Calculated properties

RPBE at r2SCAN's lattice run on beta-Si₃N₄, P(Si)–C(Si) pair, charge state -1, C1 symmetry finished: defect bond length d_P-N (shortest) = 1.547 angstrom, average distance between the defect C atom and 3 neighboring N atoms = 1.510 angstrom
r2SCAN+rVV10//rev-vdW-DF2 run on reaction SiH3Cl* → SiH2Cl* + H* on Si-terminated CoSi2(111) precovered with 5.4 SiCl per nm², 1.12 nm² surface supercell (remark: the same calculation in rev-vdW-DF2 missed its lab check on clean surfaces' barriers; DFT didn't follow the whole path; the clean surface's value is doubtful) finished: transition-state destabilisation relative to the clean surface, both energies referenced to the gas (positive = less stable) = 0.25 eV
transition-state theory on rev-vdW-DF2//r2SCAN+rVV10 run on amorphous SiO₂ with 4.1×10¹⁴ OH/cm², reaction C4H12NOSi* + H* → C4H13NOSi at a full inhibitor layer of bis(dimethylamino)dimethylsilane (bound by SiMe2(NMe2)2 + H* → SiC4H12N* + C2H7N; 2.1 per nm²), 1.45 nm² surface unit cell (remark: r2SCAN+rVV10 missed its lab check on layers' densities and losses; a lower path may exist; one patch of a glass that a learned potential made; the products lie above the transition state; the slab has a lower form) finished: Ea(forward, 250 °C) in the Arrhenius rate law = 1.48 eV, log10 of the first-order rate constant of the forward reaction in s⁻¹ at 250 °C = -1.5
r2SCAN+rVV10 run on H-covered Si(001)-(2×1) with rebonded SB step edges, apart from the reacting sites, reaction GeH3* + H* → GeH2* + H2(g) (elimination from an adsorbed fragment; the group's H leaves with the other site's H, and its Ge atom bonds to that site) at two neighbouring rebonded atoms at a step's foot (Si-GeH3 and Si-H), surface cell area 4.73 nm² finished: TS distance between the two H atoms that become bonded = 0.90 angstrom, transition-state interatomic distance of the Ge–Si bond made in the reaction = 3.04 angstrom, d(Ge–H) at the TS (bond cleaved) = 2.26 angstrom, d(Si–H) at the TS (bond cleaved) = 1.76 angstrom, lower bound on the imaginary frequency of the transition state = 924 cm^-1
r²SCAN run on Si at the Σ5 (001) twist grain boundary in bcc Mo, one solute atom per 0.99 nm² (remark: not checked against measurements) finished: energy change on moving the solute from a substitutional site in bulk Mo to the free-surface site where cleavage leaves it = -1.32 eV
optB88-vdW//rev-vdW-DF2 run on acac* + H₂O* → Hacac* + OH* on Ru(0001), Hacac: acetylacetone (enol), acac: acetylacetonate (remark: not checked against measurements) finished: reaction energy with each species adsorbed separately = 0.06 eV
r2SCAN+rVV10 run on clean TiN(100), C atom (bonded to H and 2 O) of intact adsorbed HCOOH, adsorbed at an areal density of 0.86/nm² (remark: at best metastable, as a reacted form is lower) finished: bonded C–H distance = 1.10 angstrom, d_min(C–O) = 1.23 angstrom, longest C-O bond distance = 1.29 angstrom, height above the topmost non-hydrogen atom of the adsorbate-free surface = 2.9 angstrom
ωB97M-V//r2SCAN+rVV10 run on SF₆(ads) on a-HfO₂, OH site density 6.7 /nm², non-dissociative adsorption, θ = 0.84 nm⁻² (remark: not checked against measurements; one small patch, and a learned potential made the glass) finished: adsorbate binding energy Eb (more negative = stronger binding) = -0.48 eV
HSE06-D3(BJ) on r2SCAN+rVV10 geometries run on one N2 molecule on free-standing monolayer h-BN with a triangular nine-atom hole (six B and three N) whose 9 rim atoms each carry one H (remark: r2SCAN+rVV10 missed its lab check on the few such cases measured; a lower path may be missing; partly strain, at r2SCAN+rVV10's lattice constant) finished: ETS − E_sheet − E_gas for permeation = 0.085 eV, permeation barrier height E(TS) − E(physisorbed) = 0.236 eV
rev-vdW-DF2 run on solid Al2(StBu)6, molecular crystal, space group P-1, 1 formula unit per primitive cell, an ordered model of a disordered crystal finished: mean Al-S bond length = 2.295 angstrom, closest approach of sulfur and hydrogen atoms in different molecules = 2.79 angstrom, shortest intermolecular d(H···H) = 2.11 angstrom, closest approach of carbon and hydrogen atoms in different molecules = 2.78 angstrom
r2SCAN with a full core hole run on a-In-Zn-O (cation ratio In:Zn = 1:1), O atom (neighbours Zn at 1.92 Å (which has 4 O), Zn at 2.02 Å (4 O), In at 2.13 Å (6 O), Zn at 2.45 Å (5 O); 2.28 Å from the defect) at an O vacancy (charge 0; the missing O was bonded to 1 In and 3 Zn; nearest metals In at 1.5 Å, Zn at 1.7 Å, Zn at 2.4 Å, Zn at 2.4 Å and In at 3.4 Å) (remark: such values missed their lab check; a learned potential made the glass) finished: O K-edge absorption onset shift relative to the same atom without the defect = 0.06 eV, O K-edge NEXAFS centroid shift referenced to the same atom without the defect = -0.21 eV
LAK on r2SCAN geometries run on ZnO:Ge (P63mc, [Ge] = 1.2×10²¹ cm⁻³, 2.78% of Zn sites), periodic dopants in charge state q = 0, undoped lattice parameters from r2SCAN, w/o SOC (remark: the same calculation in HSE06 missed its lab check) finished: optical (conductivity) effective mass of electrons = 0.568 m_e, ħω_p = 2.39 eV
LAK on r2SCAN geometries run on In-Ga-Zn oxide (amorphous, 3:1:1 metal atomic ratio), Ga atom (bonded to 4 O at 1.80 to 1.86 Å), sample 2, generated by quenching, no defect introduced (remark: such values missed their lab check; a learned potential made the glass) finished: C_Q(⁷¹Ga) = 25.5 MHz
PBEsol ΔSCF on r2SCAN+rVV10 geometries run on a-Al₂O₃ with F coverage of 7.2 nm⁻², surface F atom (bonded to Al, and to Al of the adsorbate; 0.6 Å below the adsorbate-free surface's top heavy atom; one of 2 alike) beside reacted AlMe3 (split into C2H6Al (on F) and CH3 (on Al)), adsorbed at an areal density of 0.90/nm² (remark: its lab check passed, but had no case like this; one small patch, and a learned potential made the glass; the surface is metastable, as it has a lower form; other products may be lower) finished: BE(F 1s) relative to E_vac of the surface prior to adsorption (single-line experimental calibration) = 693.52 eV
LAK run on Sr2Rh (space group Fm-3m), r2SCAN structure (remark: the lattice has imaginary phonons at 295 K in one or more functionals) finished: vF (Fermi-surface average) = 3.59 ×10⁵ m/s
r2SCAN+rVV10 run on GaN (wurtzite), B content 4.17% of cation sites, (0001) epitaxial film, +3% biaxial strain, alloy modeled by one Ga₄₆B₂N₄₈ SQS, polarization reversal of 48 formula units along the lowest path found without constraints finished: saddle-point volume per cation site = 23.39 Å3, saddle-point c/a ratio = 1.580, calculated energy gap (at the transition state) = 1.99 eV